First-principles data

According to PBEsol ΔSCF on HSE06 geometries, an Al atom (bonded to 5 O at 1.74 to 2.13 Å; 3.5 Å from the defect's centre; 5.2 Å into the amorphous Al2O3 from the interface) at an O vacancy (charge +2; 5.8 Å into the amorphous Al2O3 from the interface) in a stack of Al2O3/cation-terminated In0.5Ga0.5As(001) (remark: atoms' shifts narrowly missed their lab check; one small model of the interface; the alloy is an ordered stand-in; atoms move off their sites; the frozen core made Al's shifts 12% off in test molecules) has a core-level Al 2p binding-energy shift (relative to the mean line inside the amorphous Al2O3 without the defect) of 0.41 eV, an initial-state part of the Al 2p shift (relative to the mean line inside the amorphous Al2O3 without the defect) of 0.43 eV and a final-state (screening) part of the Al 2p shift (relative to the mean line inside the amorphous Al2O3 without the defect) of -0.02 eV. According to r²SCAN+rVV10, a Cl atom (bonded to Hf; accepting an H bond from O; Cl-Hf 2.50 Å) of intact adsorbed HfCl4 on am-Al2O3 with a surface OH concentration of 7.2 per nm² (at a coverage of 0.90/nm²) (remark: one small patch, and a learned potential made the glass; the surface is metastable, as it has a lower form; a bond of the surface opens) has a hydrogen-bond length from H to its acceptor (accepted from O) of 2.20 Å and a height above the adsorbate-free surface's top heavy atom of 0.0 Å. At the G0W0@r²SCAN + r²SCAN+rVV10 relaxation energies level, a Ru interstitial defect in AsGeSe in Pnna (remark: a lower state may be missing; less sure for a partly filled d or f shell; not converged with the cell's size; not checked against measurements) shows a transition level above valence band (+2/+1) of 0.63 eV, a transition level above valence band (+1/0) of 0.98 eV and a transition level above valence band (0/-1) of 1.72 eV. According to DD-RSH-CAM, a Si interstitial defect in PZT 50/50 (Pb2ZrTiO6) in R3m (remark: a lower state may be missing; this method missed its lab check) has a transition level above valence band (+4/+2) of 3.37 eV and a transition level below conduction band (+4/+2) of 1.02 eV. According to r²SCAN+rVV10, a perovskite superlattice with SrTiO3 and LaAlO3 layered parallel to the (111) plane (alternating 3 and 1 cation layers, stress-free, space group P1, pseudocubic axes with a ≤ b ≤ c) (remark: not checked against measurements; the cell is polar, so this may be a frozen ferroelectric's response; omits the quantum motion that keeps real SrTiO3 non-polar) has an ionic polarization from formal charges of 4.9 μC/cm². According to HSE06 on r²SCAN geometries, an O atom (bonded to 1 In, 1 Ga and 2 Zn at 1.85 to 2.63 Å) in amorphous In-Ga-Zn oxide (In:Ga:Zn = 2:2:1) (defect-free, quenched sample 4) (remark: such values missed their lab check; a learned potential made the glass) has a quadrupole coupling C_Q of ¹⁷O of -3.70 MHz. According to r²SCAN, an In atom (bonded to 5 O; to 6 O without the defect; 2.44 Å from the defect) at an O vacancy (charge +2; the missing O was bonded to 2 In and 1 Zn; nearest metals Zn at 2.0 Å, In at 2.4 Å, In at 2.6 Å, In at 3.1 Å and Zn at 3.1 Å) in amorphous In-Ga-Zn-O (In:Ga:Zn = 4:2:3) (remark: such values missed their lab check, which had only other elements; a learned potential made the glass) has a quadrupole coupling C_Q of ¹¹⁵In of -120 MHz and a field-gradient asymmetry η of 0.72. At the transition-state theory on HSE06-D3(BJ)//r²SCAN+rVV10 level, the reaction TiCl4 → TiCl3* + Cl* on amorphous TiO2 film surface with an areal OH density of 4.1/nm² (1.46 nm² slab cell, gas phase at 10 Pa) (remark: r2SCAN+rVV10 missed its lab check on sticking probabilities; one patch of a glass that a learned potential made; the adsorbed molecule has a nearly broken bond; with estimated vibrations) shows a log10 of the rate constant of the reaction from the adsorbed state in s⁻¹ (250 °C) of 7.1.